crystal & space group & method & remark & ΔH_mix relative to ZnN (F-43m) and GaN (F-43m) [meV atom⁻¹] \\
\hline
ZnGaN2 & #115 & MS2 & doubtful: it includes the strain energy of another functional's geometry & 26.32 \\